Calculated properties

PBE0-D3(BJ)/SMD//B3LYP-D4 predicts that the aqueous cleavage of the Sb-O bond of Sb(OH)2-OSb(OH)2 (a cluster model of the native oxide of a III-V compound of Sb) by acid hydrolysis with H3O⁺ (3 extra explicit H2O, [etchant] = 1 M, associative pathway) (remark: this method missed its lab check; probably too high, as the hydronium must stay beside the bond) has a ΔG_PC relative to isolated reactants (T = 25 °C) of 17.3 kJ/mol.
r²SCAN-D4/SMD//B3LYP-D4 predicts that the aqueous cleavage of the B-N bond of B(OH)2-NHB(NH2)2 (a cluster model of boron nitride) by HF with H3O⁺ (3 extra explicit H2O, [preassociated etchant] = 1 M, associative mechanism) (remark: this method missed its lab check) has a ΔG_PC relative to isolated reactants (T = 25 °C) of -46.8 kJ/mol.
ωB97M-V/C-PCM//B3LYP-D4 gives the aqueous cleavage of the Si-Si bond of SiH2(OH)-SiH(SiH3)2 (a cluster model of silicon) by HF (3 further explicit waters, etchant at 1 mol/L, associative path) (remark: this method missed its lab check) a ΔG_PC relative to isolated reactants (T = 25 °C) of -89.8 kJ/mol.
PBE0-D3(BJ)/SMD//B3LYP-D4 predicts that Si–Si bond rupture in aqueous medium with HF as the etching species (silicon represented by the cluster Si(OH)F2–SiH3) (3 extra explicit H2O, [etchant] = 1 M, associative pathway) (remark: this method missed its lab check) has a ΔG_PC relative to isolated reactants (T = 25 °C) of -72.6 kJ/mol.
PBE0-D3(BJ)/SMD//B3LYP-D4 predicts that the aqueous cleavage of the Si-O bond of Si(OSiH3)2F-OSiH3 (a cluster model of SiO2) by two HF (3 further explicit waters, etchant at 1 mol/L, its parts already together, associative path) (remark: this method missed its lab check) has a ΔG_PC relative to isolated reactants (T = 25 °C) of 29.6 kJ/mol.
PBE0-D3(BJ)/SMD//B3LYP-D4 gives Si–N bond cleavage in Si(NH2)3-NH2 (silicon nitride cluster model) via acid hydrolysis with aqueous H3O⁺ (3 extra explicit H2O, [etchant] = 1 M, associative pathway) (remark: this method missed its lab check) a ΔG_PC relative to isolated reactants (T = 25 °C) of -136.0 kJ/mol.
ωB97M-V/C-PCM//B3LYP-D4 gives the aqueous Si-N bond-breaking etch reaction between two HF molecules and the SiF3-NHSiH3 cluster model of SiN_x (3 extra explicit H2O, [preassociated etchant] = 1 M, associative mechanism) (remark: this method missed its lab check) a ΔG_PC relative to isolated reactants (T = 25 °C) of -67.1 kJ/mol.
ωB97M-V/SMD//B3LYP-D4 gives Si-Si bond cleavage in Si(SiH3)(OH)2-SiH3 (a cluster model of silicon) by F⁻ in aqueous solution (3 extra explicit H2O, [etchant] = 1 M, associative pathway) (remark: this method missed its lab check) a ΔG_PC relative to isolated reactants (T = 25 °C) of -89.3 kJ/mol.
PBE0-D3(BJ)/SMD//B3LYP-D4 gives the aqueous oxidation of the Si-Si bond of SiH2-SiH2 in the ring SiH2(SiH2)3 (a cluster model of amorphous silicon) by HO2⁻ (explicit solvation by 3 extra waters, 1 molar etchant, oxidation in more than one elementary step) (remark: this method missed its lab check) a ΔG_PC relative to isolated reactants (T = 25 °C) of -518.6 kJ/mol.
PBE0-D3(BJ)/SMD//B3LYP-D4 predicts that aqueous Ge-O scission with HCl as the etching species (Ge(OH)2F-OGe(OH)3 cluster for GeO2) (3 extra explicit H2O, [preassociated etchant] = 1 M, associative mechanism) (remark: this method missed its lab check) has a ΔG_PC relative to isolated reactants (T = 25 °C) of 6.1 kJ/mol.
PBE0-D3(BJ)/SMD//B3LYP-D4 predicts that aqueous Si-O scission with H2SO4 as the etching species (Si(OH)2F-OSiH3 cluster for SiO2) (3 extra explicit H2O, [preassociated etchant] = 1 M, associative mechanism) (remark: this method missed its lab check) has a ΔG_PC relative to isolated reactants (T = 25 °C) of 39.9 kJ/mol.
LC-ωPBE-D3(BJ)/SMD//B3LYP-D4 gives the rupture of the Si–N linkage of Si(NHSiH3)2F–NHSiH3 (a molecular model of silicon nitride) by HF and H3O⁺ acting together in water (3 extra explicit H2O, [preassociated etchant] = 1 M, associative mechanism) (remark: this method missed its lab check) a ΔG_PC relative to isolated reactants (T = 25 °C) of -69.6 kJ/mol.
LC-ωPBE-D3(BJ)/SMD//B3LYP-D4 predicts that the aqueous cleavage of the Si-Si bond of Si(SiH3)(CH3)(OH)-SiH3 (a cluster model of silicon with carbon) by HF2⁻ (3 further explicit waters, etchant at 1 mol/L, associative path) (remark: this method missed its lab check) has a ΔG_PC relative to isolated reactants (T = 25 °C) of -86.9 kJ/mol.
PBE0-D3(BJ)/SMD//B3LYP-D4 gives the aqueous cleavage of the Si-N bond of Si(NH2)2F-NHSiH3 (a cluster model of silicon nitride) by acetic acid (3 extra explicit H2O, [etchant] = 1 M, associative pathway) (remark: this method missed its lab check) a ΔG_PC relative to isolated reactants (T = 25 °C) of -41.2 kJ/mol.
PBE0-D3(BJ)/SMD//B3LYP-D4 gives F⁻ attack on a Ge(SiH3)(OH)2-SiH3 cluster representing SiGe with Ge–Si bond rupture in aqueous medium (1 further explicit water, etchant at 1 mol/L, associative path) (remark: this method missed its lab check; with so few waters the separated reactants lie too high, so the etchant seems too reactive) a ΔG_PC relative to isolated reactants (T = 25 °C) of 7.7 kJ/mol.
ωB97M-V/C-PCM//B3LYP-D4 gives Si–N bond cleavage by F⁻ in the silicon nitride cluster model SiF3-NH2 in aqueous solution (3 extra explicit H2O, [etchant] = 1 M, associative pathway) (remark: this method missed its lab check) a ΔG_PC relative to isolated reactants (T = 25 °C) of -62.6 kJ/mol.